First-principles data

compound & system & theory & remark & result \\
\hline
Ge-doped tetragonal ZrO$_{2}$ (P42/nmc) with 12.5% of the cation sites substituted & unstressed, disorder represented by a single Zr$_{28}$Ge$_{4}$O$_{64}$ quasirandom cell & r2SCAN+rVV10 & the tetragonal cell is distorted, and is tetragonal only on average & V/N$_{cation}$ 33.35 Å3 \\
reaction Si2* → 2 Si* on Si-terminated tetragonal MoSi2(112) & - & harmonic transition-state theory on optB88-vdW//rev-vdW-DF2 & the same calculation in rev-vdW-DF2 missed its lab check on barriers; the saddle has no imaginary mode on a rigid slab; the surface itself rearranges & log₁₀(k_−1/s⁻¹), reverse step, per site with θ = 1 for each reacting adsorbate, T = 300 °C 11.6 \\